1. Al3Ga4N4P3 (space group Imm2), +4.5% uniaxial strain along [010]: HSE06 hybrid DFT calculated band gap 0.8 eV
2. monoclinic Rb2In2As2O (space group C2/m, No. 12): revM11 onset of strong absorption (10 per μm) 5.820 eV, reflectance at 589 nm 12.19 %, refractive index at 589 nm 2.072, extinction coefficient at 589 nm 0.000, refractive index at 193 nm 2.899, extinction coefficient at 193 nm 0.307
3. triclinic TeSe (space group P1, No. 1): PET-OMAD-S (machine-learned potential) volume 27 Å³/atom
4. trigonal ordered W0.5Mo0.5Se0.25Te1.75 (space group P3m1, No. 156), +2% uniaxial strain along [1-100]: rev-vdW-DF2 mean electron mass 0.78 m_e
5. monoclinic C5H8S3 (space group C2/c, No. 15): optB88-vdW mean electron mass 2.06 m_e
6. trigonal HfZr2S4Se2 (space group P-3m1, No. 164): HSE06+BSE median energy of the optical transitions 3.564 eV
7. hexagonal close-packed Ar: r²SCAN+rVV10 volume 34 Å³/atom
8. LaYRe2CSi2 (space group Cm): HSE06 hybrid DFT volume 18 Å³/atom
9. monoclinic Sr2Ni2As2N (space group C2/m, No. 12): r²SCAN-L density of states within about 0.2 eV of the Fermi level 0.609 states/eV per atom
10. tetragonal PbAl2SnO6 (space group P4/mmm, No. 123): SevenNet-l3i5 (machine-learned potential) (remark: without LO-TO splitting) top optical phonon 814 cm-1
11. triclinic ordered AgCd0.5Zn1.5GaS4 (space group P1, No. 1), +3% uniaxial strain along [010]: r2SCAN meta-GGA lattice constant a 6.381 Å, lattice constant b 6.881 Å, lattice constant c 7.810 Å, density 4.455 g/cm³, mean distance to the nearest neighbour 2.343 Å, shortest distance from Cd to its first shell of neighbours 2.521 Å
12. rhombohedral Mg2PbHg4Se7 (space group R3m, No. 160), at 2 GPa: HSE06 hybrid DFT volume 29 Å³/atom